Simulation summary

| crystal | space group | case | theory | remark | result | measured |
|---|---|---|---|---|---|---|
| magnesium zirconium oxide (Mg2ZrO4) | C2/m | - | r2SCAN meta-GGA | - | electronic permittivity by r2SCAN 3.29 | - |
| Hf-Rh compound Hf7Rh3 | P4/mmm | spin-orbit: if heavy | Eliashberg theory (on r²SCAN's linear response, with PBEsol's spin-orbit correction) | - | superconducting temperature by isotropic Eliashberg theory in r2SCAN, with any correction for spin-orbit coupling 3.6 K; superconducting temperature by anisotropic Eliashberg theory in r2SCAN, with any correction for spin-orbit coupling 4.1 K; electron-phonon coupling λ in r2SCAN, with any correction for spin-orbit coupling 0.70; logarithmic mean energy of the phonons that couple in r2SCAN, with any correction for spin-orbit coupling 12.3 meV; Sommerfeld coefficient γ in r2SCAN, with any correction for spin-orbit coupling 35.38 mJ/(mol K²); London penetration depth without defects in r2SCAN, with any correction for spin-orbit coupling 72 nm | - |
| smirnite (Bi2O2(TeO3)) | - | - | PBE0 | - | electronic permittivity 4.57; lowest optical vibration at Γ 31 cm⁻¹; highest vibration at Γ, with the longitudinal shift 796 cm⁻¹ | - |
| Ca-Rh-Ga compound Ca3Rh4Ga4 | I-43m | - | Meep, on r²SCAN | - | wire-grid extinction ratio at 193 nm 13.1 dB; wire-grid transmittance at 193 nm 24 % | - |
| ordered W0.25Mo0.75 | Pm-3n | - | r2SCAN meta-GGA | - | volume 16 Å³ per atom | - |
| Cu2InS3 | Cc | (101) surface | r2SCAN meta-GGA | - | surface energy 0.6 J/m² | - |
| alpha-magnesium orthosilicate | - | temperature: 300 | r2SCAN meta-GGA | - | lattice thermal conductivity in its best direction at 300 K by the Boltzmann equation in r2SCAN 13.83 W/(m K); mean lattice thermal conductivity with one isotope of each element at 300 K by the Boltzmann equation in r2SCAN 10.98 W/(m K); share of the heat-carrying phonons' scattering that is by four-phonon collisions at 300 K by the Boltzmann equation in r2SCAN 4.0 %; free path beyond which half of the heat is carried at 300 K by the Boltzmann equation in r2SCAN 29.5 nm; lattice thermal conductivity along a at 300 K by the Boltzmann equation in r2SCAN 6.49 W/(m K); lattice thermal conductivity along b at 300 K by the Boltzmann equation in r2SCAN 11.99 W/(m K) | thermal conductivity 3.3 W/(m K) (forsterite, ceramic) |
| strontium palladium phosphide (Sr3Pd2P3) | P-62m | - | r2SCAN meta-GGA | - | density 4.84 g/cm³; energy above competing phases 84 meV/atom; cohesive energy 4.03 eV/atom; states at Fermi level 0.56 per eV per atom | - |
| Ti-Sn compound Ti2Sn3 | Cmce | - | r²SCAN+rVV10 | - | formation energy -0.4 eV per atom | - |
| LiYF4 | I41/a | - | r2SCAN meta-GGA | - | density 4.00 g/cm³; energy above competing phases -10 meV/atom; cohesive energy 5.59 eV/atom | density 3.99 g/cm³ (scheelite, 300 K) |
| Ti6CrCo5 | Cmmm | - | r2SCAN meta-GGA | - | magnetic moment 0.3 μB per atom | - |
| Ca11(CN2)2N6 | P42/mnm | - | TASK | - | computed excess of the least direct gap over the band gap in TASK 0.00 eV | - |
| zinc-blende GaAs | F-43m | - | r2SCAN meta-GGA | - | electronic permittivity 11.64; lowest optical vibration at Γ 265 cm⁻¹; highest vibration at Γ, with the longitudinal shift 287 cm⁻¹ | electronic permittivity 10.89 (cubic) |
| ordered Hf0.5Zr0.5TiSb(112) surface | I4mm | - | DFT (PBEsol) | - | surface energy 1.5 J/m² | - |
| lanthanum iridium oxide (La3IrO7) | Cmcm | - | HSE06 hybrid DFT | - | computed least direct gap 1.38 eV | - |
| BaCu3Ga2 | Cmcm | - | r2SCAN meta-GGA | - | phonon-limited resistivity at 300 K along the best direction 36.66 μΩ cm | - |
| pyrite-type MgSe2 | Pa-3 | - | G0W0 with the Bethe-Salpeter equation (from r²SCAN) | estimated for the indirect exciton, with the direct one at 3.14 eV | computed optical gap by G0W0 and the Bethe-Salpeter equation 2.96 eV | - |
| Ba2Sn3O8 | C2/m | - | r2SCAN meta-GGA | - | density 5.98 g/cm³; energy above competing phases 46 meV/atom; cohesive energy 5.09 eV/atom | - |
| Nb-Ru-Al compound NbRu6Al5 | Immm | - | r2SCAN meta-GGA | - | magnetic moment 0.0 μB per atom | - |
| Mn5O8 | C2/m | start: r²SCAN | spin-polarised G₀W₀@r²SCAN (with PBEsol+U's spin-orbit coupling added) | - | band gap by G0W0 from r2SCAN with spin-orbit coupling 1.68 eV; splitting of the conduction edge between the spins by G0W0 from r2SCAN with spin-orbit coupling 0.00 eV; margin from the conduction edge up to the lowest empty d level by G0W0 from r2SCAN with spin-orbit coupling 0.00 eV | - |
| (NO2)PtF6 | Cmmm | - | optB86b-vdW | - | density 4.50 g/cm³; energy above competing phases -78 meV/atom | - |
| Bi6IO12 | R-3 | - | r²SCAN+rVV10 | with spin-orbit coupling | energy above competing phases 52 meV/atom | - |
| potassium selenide (K3Se5) | P1 | (011) surface plane | r2SCAN meta-GGA | - | surface energy 0.2 J/m² | - |
| V-Co compound V3Co | Pm-3n | (111) surface plane, spin-paired calculation | r2SCAN meta-GGA | - | work function 3.9 eV | - |
| Li2SnSe3 | Cc | (110) surface | r²SCAN+rVV10 | - | surface energy 0.4 J/m² | - |
| La-Mg-Ga compound LaMg3Ga2 | C2/m | - | r2SCAN meta-GGA | - | computed band gap 0.0 eV | - |
| Ca3Al2Sn2SiO12(100) surface | I41/acd | - | r2SCAN meta-GGA | may be polar | surface energy 1.8 J/m² | - |
| Ni-Zn-Sn compound NiZnSn | F-43m | - | r²SCAN+rVV10, from the Fermi surface | - | mean plasma frequency 8.10 eV | - |
| ZrSiTe (zirconium silicon telluride) | P4/nmm | - | Ziman's formula (on r²SCAN's electron-phonon coupling, with PBEsol's spin-orbit correction) | - | rise of the phonon-limited resistivity with temperature at 300 K in r2SCAN, with any correction for spin-orbit coupling 0.394 % per K | - |
| NaLi2Ag2 | P4/mmm | (100) surface | r2SCAN meta-GGA | - | surface energy 0.4 J/m² | - |
| thorium bismuth antimonide (ThBiSb) | P4/nmm | - | r²SCAN, from the optical spectrum | - | plasma energy of the free electrons 4.76 eV | - |
| hafnium niobium carbide (HfNb2C2) | Immm | - | r2SCAN meta-GGA | - | volume 14 Å³ per atom | - |